Relaxed structures from a DFT study of the reaction Co(iPr-amd)2* → Co(iPr-amd)* + iPr-amd* on Co/Si-terminated CoSi(100) precovered with 1.9 N(CH3)2 per nm²

They can include metastable forms and reference structures, such as a clean host or a free molecule. Learned potentials proposed many of the starting structures, and made any amorphous part.

A slab (C6Co64H18N3Si64), relaxed in rev-vdW-DF2 with the first 64 atoms held:
155
Lattice="12.4992 0 0 0 12.4992 0 0 0 27.5" pbc="T T F"
Co 0 2.219 6
Co 6.25 2.219 6
Co 3.125 5.344 6
Co 9.374 5.344 6
Co 0 8.469 6
Co 6.25 8.469 6
Co 3.125 11.594 6
Co 9.374 11.594 6
Si 0.983 0 6.055
Si 7.232 0 6.055
Si 4.107 3.125 6.055
Si 10.357 3.125 6.055
Si 0.983 6.25 6.055
Si 7.232 6.25 6.055
Si 4.107 9.374 6.055
Si 10.357 9.374 6.055
Si 4.687 0.58 6.874
Si 10.937 0.58 6.874
Co 2.468 1.562 6.929
Co 8.718 1.562 6.929
Si 1.562 3.704 6.874
Si 7.812 3.704 6.874
Co 5.593 4.687 6.929
Co 11.842 4.687 6.929
Si 4.687 6.829 6.874
Si 10.937 6.829 6.874
Co 2.468 7.812 6.929
Co 8.718 7.812 6.929
Si 1.562 9.954 6.874
Si 7.812 9.954 6.874
Co 5.593 10.937 6.929
Co 11.842 10.937 6.929
Co 4.687 2.468 8.21
Co 10.937 2.468 8.21
Co 1.562 5.593 8.21
Co 7.812 5.593 8.21
Co 4.687 8.718 8.21
Co 10.937 8.718 8.21
Co 1.562 11.842 8.21
Co 7.812 11.842 8.21
Si 0.58 1.562 8.264
Si 6.829 1.562 8.264
Si 3.704 4.687 8.264
Si 9.954 4.687 8.264
Si 0.58 7.812 8.264
Si 6.829 7.812 8.264
Si 3.704 10.937 8.264
Si 9.954 10.937 8.264
Co 5.344 0 9.138
Co 11.594 0 9.138
Si 3.125 0.983 9.084
Si 9.374 0.983 9.084
Co 2.219 3.125 9.138
Co 8.469 3.125 9.138
Si 0 4.107 9.084
Si 6.25 4.107 9.084
Co 5.344 6.25 9.138
Co 11.594 6.25 9.138
Si 3.125 7.232 9.084
Si 9.374 7.232 9.084
Co 2.219 9.374 9.138
Co 8.469 9.374 9.138
Si 0 10.357 9.084
Si 6.25 10.357 9.084
Co 0.011 2.207 10.42
Co 6.254 2.199 10.43
Co 3.139 5.344 10.422
Co 9.378 5.339 10.423
Co 0.023 8.479 10.43
Co 6.26 8.478 10.431
Co 3.14 11.61 10.388
Co 9.392 11.586 10.421
Si 4.104 3.099 10.491
Si 10.356 3.126 10.483
Si 7.228 6.245 10.494
Si 0.985 6.255 10.482
Si 4.105 9.418 10.521
Si 10.367 9.376 10.49
Si 1.004 12.48 10.505
Si 7.228 12.495 10.483
Si 10.94 0.567 11.291
Co 8.737 1.532 11.293
Si 1.562 3.691 11.294
Si 7.809 3.685 11.297
Co 5.599 4.648 11.303
Co 11.844 4.669 11.3
Si 4.695 6.83 11.298
Si 10.937 6.822 11.297
Co 2.475 7.809 11.331
Co 8.734 7.78 11.308
Si 7.835 9.942 11.288
Si 1.634 9.966 11.345
Co 5.609 10.949 11.341
Co 11.884 10.917 11.308
Si 4.676 0.508 11.372
Co 2.491 1.521 11.367
Co 4.692 2.432 12.601
Co 10.973 2.497 12.599
Co 1.58 5.597 12.589
Co 7.84 5.596 12.61
Co 10.983 8.742 12.608
Co 4.735 8.765 12.61
Co 7.864 11.851 12.582
Si 0.58 1.551 12.731
Co 1.664 11.858 12.677
Si 6.837 1.513 12.786
Si 3.709 4.646 12.794
Si 9.964 4.659 12.84
Si 0.593 7.774 12.809
Si 6.854 7.77 12.843
Si 9.99 10.926 12.848
Si 9.483 0.943 13.445
Co 8.436 3.048 13.407
Co 5.321 6.176 13.397
Co 11.564 6.204 13.413
Si 3.212 7.14 13.442
Co 8.467 9.314 13.399
Si 0.083 10.325 13.439
Si 6.358 10.259 13.41
Co 11.595 12.457 13.4
Co 2.139 3.117 13.477
Si 6.323 4.032 13.454
Si 0.053 4.091 13.474
Si 9.459 7.191 13.472
Co 2.201 9.223 13.527
Si 3.211 0.945 13.638
Si 3.691 10.889 13.624
Co 5.448 12.384 13.729
N 2.543 1.933 15.097
N 3.05 10.05 15.201
H 0.662 0.971 15.346
H 4.459 2.788 15.448
H 4.751 8.784 15.373
H 7.888 11.722 15.464
N 5.921 12.492 15.511
H 1.46 11.394 15.58
H 7.788 0.978 15.658
C 1.389 1.559 15.928
C 3.467 2.75 15.915
C 7.295 0.019 15.95
H 3.081 3.781 16.001
C 3.95 9.199 15.999
C 2.065 10.653 16.112
H 3.978 0.092 16.305
H 0.884 2.471 16.289
H 3.385 8.358 16.436
H 1.392 9.87 16.504
C 5.019 0.064 16.637
H 1.713 0.965 16.801
H 4.399 9.781 16.822
H 3.55 2.33 16.931
H 2.565 11.133 16.972
H 7.376 12.414 17.046
H 5.226 0.963 17.251
H 5.157 11.693 17.309
